Simulation summary

When a neutral Sn-site vacancy (V_Sn) (next to 3 Au and 3 Cu) in Au2 Co1 Cu1 Sn4 (P3m1) (relative to the pure elements, supercell of 32 atoms) is calculated with LDA (remark: doubtful: it includes the strain energy of another functional's geometry), the energy of formation is 2.23 eV.
We ran r2SCAN on a (001)-oriented Co1 Mo5 Ta6 surface (Immm) (film 13.5 angstroms in thickness) and found that its average nearest-neighbor distance is 2.699 Å, its height difference between the highest and lowest nuclei in the film is 11.27 Å and its closest atom–atom distance is 2.635 Å.
We ran LDA on a neutral F interstitial in Rb2OsF6 (P-3m1) (27-atom cell, from the pure elements) (remark: doubtful: it includes the strain energy of another functional's geometry) and found that its energy of formation is -2.49 eV.
When a (100)-oriented Ca2 Cr1 N3 surface (P-1) (film 14.1 angstroms in thickness) is calculated with revTPSS, the calculated smallest direct gap is 0.909 eV.
When Hf1 Mo4 N8 W3 (Pm) is calculated with PBEsol, the density of states within about 0.4 eV of the Fermi energy is 0.390 states/eV per atom.
When Br5 Sb1 Sr4 (C2/m) is calculated with r2SCAN, the calculated maximum bandgap in the neighbourhood of the Fermi energy is 1.822 eV and the calculated energy gap between occupied and unoccupied states is 1.822 eV.
We ran PBEsol on Ge1 Hf6 Sn2 (P-62m) and found that its C33 is 171.4 GPa, its C44 is 81.79 GPa, its Poisson's ratio from the Hill-averaged bulk and shear moduli is 0.277, its aggregate compressional wave velocity VP is 4.238 km s⁻¹, its transverse elastic wave velocity in the polycrystal is 2.355 km s⁻¹ and its Debye temperature derived from elastic moduli is 284.6 K.
We ran r2SCAN on La8Te11S (C2) and found that its directional harmonic mean hole mass ⟨1/mh*⟩⁻¹ is 0.684 m_e and its ΔH_mix relative to La2Te3 (Fddd) and La2S3 (Fddd) is 10.08 meV per atom.
When a (10-10)-oriented N1 Ta1 W1 surface (P31m) (film 13.5 angstroms in thickness) is calculated with r2SCAN, the density of states within about 0.2 eV of the Fermi energy is 0.523 states/eV per atom.
We ran EAM (force field) on a (100)-oriented Mo7 W5 surface (C2/m) (film 20.0 angstroms in thickness) and found that its E_surf is 2.40 J/m^2.
When Mn on the vanadium site (Mn_V) in B4 Ca1 V1 (P6/mmm) (1-in-4 replacement) is calculated with TPSS (remark: doubtful: the average over energy may be far from the value at the Fermi level itself, and can even change the other way), the density of states within about 0.4 eV of the Fermi energy is 0.362 states/eV per atom.
When Ir on the Co site (Ir_Co) in C3 Co1 N3 Sr3 (P6_3/m) (1-in-4 replacement) is calculated with r2SCAN, the calculated maximum bandgap in the neighbourhood of the Fermi energy is 1.189 eV and the calculated energy gap between occupied and unoccupied states is 1.189 eV.
We ran rev-vdW-DF2 on an atomically thin sheet of Se2 Ta5 (I4/mmm) (2L) and found that its WF is 4.05 eV.
We ran HSE06 on Si substituting for Zn in stannite Cu2ZnGeSe4 (I-42m) (1 in 4) and found that its calculated energy gap between occupied and unoccupied states is 0.000 eV.
We ran PET-OMat-S (machine-learned potential) on Ca1 Cl2 Cs2 I2 (I4/mmm) and found that its formation energy per atom is -2.08 eV atom⁻¹.
When Ba1 Pd1 Sr3 (I4mm) is calculated with HSE06, the calculated E_gap is 0.00 eV.
We ran PET-OMat-S (machine-learned potential) on I substituting for Te (site 1 of 2) in Y8BTe4Se3 (R-3m) (1 in 8) and found that its substitutional energy is 0.44 eV.
When Cd1 Pb3 S2 Se2 (R-3m) is calculated with PBEsol, the formation energy per atom is -0.53 eV atom⁻¹.
We ran HSE03 on a (100)-oriented Ag1 Ti3 surface (P4/nmm) (film 7.2 angstroms in thickness) (remark: doubtful: the cells may differ in a second way, such as a distortion that only some of them made, so their differences needn't come from the stated change) and found that its WF is 3.46 eV.
We ran PBEsol on a (0001)-oriented Au4 Zn1 surface (R-3m) (film 11.4 angstroms in thickness) (remark: doubtful) and found that its WF is 5.26 eV.
When Ni7 Pd5 (C2/m) is calculated with MEAM (force field), the mean atomic volume is 12.8 Å³ per atom.
We ran rVV10 on Si substituting for S in 1T-NbS2 (P-3m1) (5.56% Si) and found that its density of states within about 0.4 eV of the Fermi energy is 0.531 states/eV per atom.
We ran MACE-MPA-0 (machine-learned potential) on the (001) surface of Hf4NbN4 (I4/m) (4.5 Å film) and found that its E_surf is 1.56 J/m^2.
When Rh substituting for Co (11-fold site) in Co3Zn2Ge2 (R-3m) (1 in 12) is calculated with PBEsol, the substitutional energy is -0.39 eV.
When the (001) surface of Ti2TaSi6 (C222) (13.1 Å film) is calculated with r2SCAN, the density of states within about 0.2 eV of the Fermi energy is 0.496 states/eV per atom.
When a neutral Nb-on-W antisite defect (Nb_W) in Nb1 S3 Te1 W1 (Pm) (simulation box of 36 atoms) is calculated with r2SCAN+D3(BJ), the mean outward relaxation of the nearest neighbours around the defect is 0.046 Å and the displacement d_max of the most displaced host atom is 0.072 Å.
We ran r2SCAN+D3(BJ) on Al1 Ga1 In1 Se3 (Cm) and found that its formation energy per atom is -0.69 eV atom⁻¹.
When a neutral Ba vacancy (14-fold site) in Ba3Mg4Au4 (Immm) (33-atom cell, from the pure elements) is calculated with PET-MAD-S 1.6 (machine-learned potential), the energy of formation is 2.85 eV.
We ran HSEsol on Cd1 Mg2 Te4 Zn1 (Cm) (remark: doubtful: it includes the strain energy of another functional's geometry) and found that its ΔH_mix relative to Cd3ZnTe4 (Cm) and Mg3ZnTe4 (Cm) is 0.892 meV per atom.
We ran mBEEF on a (110)-oriented Al5 Co2 Ni2 Rh1 surface (P4/mmm) (film 8.1 angstroms in thickness) and found that its WF is 4.98 eV.
When Fe2 Ge1 Mn1 N1 (I4/mcm) is calculated with PBEsol, the formation energy per atom is -0.32 eV atom⁻¹.
We ran r2SCAN on Si on the As site (Si_As) in Al2 As1 In1 P2 (P6_3mc) (1-in-8 replacement) (remark: doubtful: the moment doesn't fit the electron count, so bands are partly filled on this k-mesh) and found that its total magnetic moment per cell is 0.555 μ_B and its maximum spin magnetic moment on a single atom is 0.125 μ_B.